Calculated properties

[r2SCAN+rVV10] parallel bilayer of Bi2Te3 in AbCaB CaBcA stacking, sites lettered from the bottom, anions in capitals (remark: not checked against measurements): valence band maximum with respect to the top-side vacuum level, at 0.04 of the Γ→K distance = -5.272 eV, share of the VBM partial charge density in layer 1 from the bottom = 50 %, share of the VBM partial charge density in layer 2 from the bottom = 50 %, CBM at Γ vs. vacuum (top surface) = -4.372 eV, fraction of the CBM state localized on layer 1 from the bottom = 50 %, fraction of the CBM state localized on layer 2 from the bottom = 50 %
[LDA] a bilayer of SnSSe (Se-Sn-S from the bottom) on GaSe in AbbA CbA stacking, sites lettered from the bottom, anions in capitals, strained to a common lattice (remark: not checked against measurements): valence band maximum with respect to the top-surface vacuum level = -6.170 eV, conduction-band minimum (CBM) measured from the upper-surface vacuum level = -5.591 eV
[PBEsol] an α-In2Se3-type monolayer of AlInSe2Te (Se-Al-Te-In-Se from the bottom), the polar form is the one with its fourfold metal below, in the reversed form with its fourfold metal above, on the polar form's lattice (remark: not checked against measurements; the polar form is unstable): valence band maximum with respect to the top-surface vacuum level = -4.721 eV, conduction-band minimum (CBM) measured from the upper-surface vacuum level = -4.156 eV
[rev-vdW-DF2] bilayer of MoSiGeN4 (N-Ge-N-Mo-N-Si-N from the bottom) on MoSi2N4 in AbBcBbA CaAbAaC stacking, sites lettered from the bottom, anions in capitals, strained to a common lattice (remark: not checked against measurements): valence band maximum with respect to the top-surface vacuum level = -5.006 eV, conduction-band minimum (CBM) measured from the upper-surface vacuum level = -3.942 eV